DFT (LDA) predicts that the (110) surface of Ni2AgSi (space group P4/mmm) (3.9 Å film) has a density of states within about 0.2 eV of the Fermi energy of 0.625 states/eV per atom.
DFT (r2SCAN) predicts that the (10-10) surface of Zr2MoB6 (space group P6/mmm) (9.3 Å film) has a density of states within about 0.2 eV of the Fermi energy of 0.297 states/eV per atom.
DFT (r2SCAN) gives tetragonal Ag$_4$ScY (space group P4/mmm) a density of states within about 0.2 eV of the Fermi energy of 0.411 states/eV per atom.
DFT-PBEsol predicts that Pt3Sb2 (space group Ibam) has a density of states within about 0.2 eV of the Fermi energy of 0.307 states/eV per atom.
r²SCAN+SOC predicts that monoclinic Mo$_{10}$Ta(110) surface (space group C2/m) (d$_{slab}$ = 8.3 Å) has a density of states within about 0.2 eV of the Fermi energy of 0.858 states/eV per atom.
r²SCAN+rVV10 gives an ultrathin sheet of monoclinic Sn$_2$NbS$_6$ (space group C2/m) (N = 2 layers) a density of states within about 0.2 eV of the Fermi energy of 0.215 states/eV per atom.
r²SCAN+SOC gives rhombohedral CuPtBa$_2$ (space group R3m) a density of states within about 0.2 eV of the Fermi energy of 0.839 states/eV per atom.
HSE12 gives monoclinic Pt$_2$CoGe$_4$(110) surface (space group C2/m) (d$_{slab}$ = 9.5 Å) a density of states within about 0.2 eV of the Fermi energy of 0.203 states/eV per atom.
GAM predicts that tetragonal PtV$_2$(110) surface (space group I4/mmm) (d$_{slab}$ = 9.3 Å) has a density of states within about 0.2 eV of the Fermi energy of 1.349 states/eV per atom.
HISS predicts that orthorhombic CoLaGe$_2$(001) surface (space group Cmcm) (d$_{slab}$ = 8.4 Å) has a density of states within about 0.2 eV of the Fermi energy of 0.417 states/eV per atom.
DFT-PBEsol gives the (101) surface of Ti2Ag (space group I4/mmm) (11.3 Å film) a density of states within about 0.2 eV of the Fermi energy of 1.103 states/eV per atom.
HISS predicts that tetragonal ZnCr$_4$V$_5$(110) surface (space group P4/mmm) (d$_{slab}$ = 4.1 Å) has a density of states within about 0.2 eV of the Fermi energy of 0.762 states/eV per atom.
DFT-PBEsol gives hexagonal Cu$_3$Ir (space group P6$_3$/mmc) a density of states within about 0.2 eV of the Fermi energy of 0.949 states/eV per atom, an isotropic shear modulus μ (Hill approximation) of 39.05 GPa, a Young's modulus (Voigt–Reuss–Hill average) of 110.4 GPa, a C$_{11}$ of 272.9 GPa, a C$_{12}$ of 234.1 GPa and a C$_{13}$ of 135.4 GPa.
MS-B86bl gives monoclinic Al$_2$GaMg$_2$ (space group P2/m) a density of states within about 0.2 eV of the Fermi energy of 0.392 states/eV per atom.
rev-vdW-DF2 gives rhombohedral Pt$_6$Ba$_2$SiAs (space group R$\bar{3}$m) a density of states within about 0.2 eV of the Fermi energy of 0.404 states/eV per atom.
DFT (LDA) gives rhombohedral Ga$_2$PdSr(11$\bar{2}$0) surface (space group R$\bar{3}$m) (d$_{slab}$ = 4.3 Å) a density of states within about 0.2 eV of the Fermi energy of 0.597 states/eV per atom.
vdW-DF3-opt2 predicts that orthorhombic TiCuGe(010) surface (space group Pnma) (d$_{slab}$ = 9.5 Å) has a density of states within about 0.2 eV of the Fermi energy of 0.740 states/eV per atom.
DFT-PBEsol gives cubic Ni$_2$Si(111) surface (space group Fm$\bar{3}$m) (d$_{slab}$ = 15.2 Å) a density of states within about 0.2 eV of the Fermi energy of 0.608 states/eV per atom.
DFT-PBEsol predicts that monoclinic InAuMgCa(110) surface (space group C2/m) (d$_{slab}$ = 4.1 Å) (remark: doubtful) has a density of states within about 0.2 eV of the Fermi energy of 0.712 states/eV per atom.
DFT-PBEsol predicts that a (10$\bar{1}$1) surface slab of SnFe$_3$Ge (around 8 Å in thickness, indices relative to the ordered structure's axes, outermost Fe exchanged for Co) has a density of states within about 0.2 eV of the Fermi energy of 0.724 states/eV per atom, a spin polarization around the Fermi energy of -4.07 % and a maximum local spin moment of 2.061 μB.
r²SCAN+SOC predicts that cubic Rh$_4$MgSe$_8$(001) surface (space group F$\bar{4}$3m) (d$_{slab}$ = 5.2 Å) has a density of states within about 0.2 eV of the Fermi energy of 0.737 states/eV per atom.
r²SCAN+SOC gives orthorhombic Cu$_3$AgRu$_2$(110) surface (space group Amm2) (d$_{slab}$ = 4.4 Å) a density of states within about 0.2 eV of the Fermi energy of 0.711 states/eV per atom.
DFT (LDA) predicts that the (100) surface of YCu2Si2 (space group I4/mmm) (3.9 Å film) has a density of states within about 0.2 eV of the Fermi energy of 0.382 states/eV per atom.
DFT (r2SCAN) gives tetragonal Cr$_5$Mo$_4$(110) surface (space group I4/mmm) (d$_{slab}$ = 18.9 Å) a density of states within about 0.2 eV of the Fermi energy of 0.781 states/eV per atom.